Within HSE06 (partly with r²SCAN force constants) + T-matrix and Boltzmann transport, interstitial N in 4H-SiC in P63mc (4H polytype, charge -1, no free-carrier scattering, averaged over directions) (remark: the same calculation in r2SCAN missed its lab check on dopants that give free carriers; the defect's scattering is probably a little low; from a small supercell, whose images affect the defect strongly) is found to have a defect concentration giving ΔκL/κL,0 = −10% at 300 K of 2.3e+18 cm^-3 and a defect concentration giving ΔκL/κL,0 = −50% at 300 K of 4.8e+19 cm^-3.